Simulation summary

an unsupported (100) thin film of brookite-phase TiO2 with 6 cation layers (indexed with a = 9.2 Å, b = 5.4 Å, c = 5.1 Å, 1 × (O → 2 F) per 28 Å² surface cell on each side) was studied in HSE06 on r2SCAN+rVV10 geometries (remark: not checked against measurements; these methods wrongly put other TiO2 phases below rutile), where its energy relative to the bulk rutile (P42/mnm) phase and free HF and H2O at 0 K equals -19.5 meV per cation and its total energy of the uncleaved crystal relative to that of bulk rutile (space group P42/mnm) equals -41.7 meV per cation.